Calculated properties

compound, symmetry, case, theory, remark, result
tetragonal CuAl₂, I4/mcm, "Fᵢ-v_{Cu} pair, in a hole beside the vacant site", RPBE + defect scattering theory, not checked against measurements; another form has nearly the same energy, Tr(Δρ_0)/(3c) (c → 0) 6.76 μΩ cm per at.%
antiparallel MgBr₂/HfSe₂ heterobilayer with AbC AcB stacking (MgBr₂ on top), -, "sites labeled bottom to top, uppercase for anions and lowercase for cations, strained to the same lattice parameter", rev-vdW-DF2 with spin-orbit coupling, not checked against measurements, "E_v(Γ) vs. top-surface vacuum level -5.440 eV; wavefunction weight on layer 1 from the bottom at the valence band edge E_v 100 %; wavefunction weight on layer 2 from the bottom at the valence band edge E_v 0.00 %; E_C(M) − E_vac,top -5.012 eV; layer-projected weight of the conduction band minimum (CBM) on layer 1 from the bottom 100 %; layer-projected weight of the conduction band minimum (CBM) on layer 2 from the bottom 0.00 %"
wurtzite GaN, -, "Li_{Ga}-v_{N} pair, charge 0, spin 1/2, about Cs symmetry, nucleus: Ga with 4 N at 1.94 to 1.97 Å, 3.08 Å from the atom with the most spin, mean of 2 alike", HSE, "this charge is never the stable one; rough, as it's sensitive to the k-mesh; the isotropic part lacks core polarization", ⁶⁹Ga A-tensor eigenvalue of least magnitude 25.5 MHz; ⁶⁹Ga principal hyperfine coupling constant (second largest in magnitude) 25.8 MHz; largest-magnitude principal value of the ⁶⁹Ga hyperfine tensor 30.3 MHz
gaseous ZnEt2(AsH3), -, name: (arsine)diethylzinc, binary-encounter-Bethe (BEB) theory on G0W0 levels//ωB97X-D3(BJ), not checked against measurements, total electron ionization cross section at 10 eV 0.349 Å²; total electron ionization cross section at 12 eV 1.09 Å²; total electron ionization cross section at 15 eV 3.59 Å²; total electron ionization cross section at 20 eV 8.40 Å²; total electron ionization cross section at 30 eV 15.1 Å²; total electron ionization cross section at 50 eV 20.2 Å²
atomic H adsorbed on Al/Ni-terminated NiAl(110) precovered with 3.0 (EtCp) per nm², -, surface cell area 1.64 nm², optB88-vdW//rev-vdW-DF2, the same calculation in rev-vdW-DF2 missed its lab check on clean surfaces, "ΔE_form, H₂(g) reference -0.29 eV"
tetragonal PbTiO₃, P4mm, "point defect Ni_{Ti}, μ_i = μ_i(pure element) for every species", r2SCAN with HSE06 band edges, not checked against measurements, midgap formation energy 6.72 eV; stable charge state q at midgap E_F -2 e
W at the coincidence interface of Ir(111) with TiN(001), -, "one solute atom per 1.02 nm², matched at 16:11 surface cells, rotated by 4.3°, TiN strained by 3.6% and 0.3%", RPBE, "the same calculation in r2SCAN missed its lab check; an idealized interface, with no sites tried inside the TiN", "ΔW_sep per solute atom (Rice-Wang), solute on the Ir fracture surface, negative for embrittlement -0.15 eV"
amorphous In-Zn-O with In:Zn = 1:5, -, "O atom (neighbours Zn at 1.98 Å (which has 4 O), Zn at 2.01 Å (4 O), Zn at 2.02 Å (4 O), Zn at 2.14 Å (4 O), Zn at 2.24 Å (4 O); 2.37 Å from the defect) at an O vacancy (charge +2; the missing O was bonded to 4 Zn; nearest metals Zn at 1.7 Å, Zn at 2.4 Å, Zn at 2.7 Å, Zn at 2.9 Å and In at 3.1 Å)", r²SCAN, "not checked against measurements; a learned potential made the glass; includes a lasting rearrangement of the glass; without the cell's charged background, about 0.2 eV higher per unit of positive charge; with the core hole its sign may differ", O 1s BE shift (initial state only) vs. mean O BE of the defect-free film 0.62 eV; initial-state O 1s core-level binding energy shift relative to the same atom in the defect-free structure 0.75 eV
orthorhombic Sb₂Se₃, Pnma, "point defect I_{Se}, substitutional on Wyckoff letter c (multiplicity 4), antimony coordination number 3, mean neighbour distance 2.76 Å", HSE, a lower state may be missing; this method missed its lab check, most positive thermodynamically stable charge state 1 e; lower end of the stable charge-state range -1 e
substitutional palladium on an tungsten site in a-W₆₄B₂₀N₁₆, -, average over sites, PBEsol on r2SCAN geometries, not checked against measurements; a learned potential made the glass, substitutional defect formation energy (bulk Pd and bulk W reservoirs) 0.44 eV
aqueous cleavage of the Ge-O bond in Ge(GeH₃)(OH)₂-OGeH₃ (cluster model of germanium's native oxide) by HF₂⁻, -, "extra explicit waters: 3, etchant: 1 M, mechanism: associative", ωB97M-V/C-PCM//B3LYP-D4, this method missed its lab check; the change with temperature is unreliable, log10 of the Eyring rate constant per bond (s⁻¹) at 80 °C and 1 M etchant 5.0
Cu at the Σ11 (113)[1-10] symmetric tilt grain boundary in bcc Mo, -, "substituting for Mo, 3.04 solute atoms per nm²", r²SCAN, -, minimum Cu-Mo distance 2.46 Å; Bader charge of the Cu solute -0.64 e; change in grain boundary normal expansion with respect to the clean boundary -0.18 Å